hexagonal ScCo6Si6 (space group P6/mmm) / r2SCAN / abs. cross section per particle volume (small sphere in water, 400–700 nm) 12 μm²/μm³ / abs. cross section per particle volume (small sphere in water, 700–1350 nm) 4.7 μm²/μm³
cubic Li2PdSb (space group F-43m) / r2SCAN / abs. cross section per particle volume (small sphere in water, 400–700 nm) 28 μm²/μm³ / abs. cross section per particle volume (small sphere in water, 700–1350 nm) 7.9 μm²/μm³
Ag5BiS6 (space group C2/m) / r2SCAN / abs. cross section per particle volume (small sphere in water, 400–700 nm) 25 μm²/μm³ / abs. cross section per particle volume (small sphere in water, 700–1350 nm) 6.2 μm²/μm³
SrMg5Cu2 (space group Immm) / r2SCAN / abs. cross section per particle volume (small sphere in water, 400–700 nm) 21 μm²/μm³ / abs. cross section per particle volume (small sphere in water, 700–1350 nm) 3.1 μm²/μm³